Simulation summary

According to r2SCAN, Fe₂BiTiO₆ in R3, rhombohedral (remark: not the ground state) has a calculated VBM–CBM gap of 0.00 eV.
At the HSE06 level, an atomically thin sheet of ordered In₀.₅Ga₀.₅S shows a calculated VBM–CBM gap of 3.08 eV.